First-principles data

| compound | symmetry | system | theory | strain energy per atom [meV atom⁻¹] | tension-positive uniaxial stress [GPa] |
|---|---|---|---|---|---|
| cubic CsKSnCl6 | F-43m, #216 | -1.6% strain applied along the [001] axis | DFT-PBE | 0.258 | -0.159 |